Simulation summary

formula	case	functional	remark	log10(k/s⁻¹) from the adsorbed state at 300 °C	log10(k/s⁻¹) from the adsorbed state at 400 °C
alpha-cristobalite SiO2 (101) surface, single silanol coverage 4.9 /nm²	reaction O-SiMe3* + NH2 → O-SiMe2(CH2)* + NH3 (hydrogen abstraction by a radical; following O-H* + SiMe3(NMe2) → O-SiMe3* + HNMe2; the grafted Si is bonded to one O of the surface), surface cell area 1.63 nm²	transition-state theory on ωB97M-V//r2SCAN+rVV10 with a CCSD(T) cluster correction	not checked against measurements; depends on whether the radical takes a hydrogen bond	6.9	7.8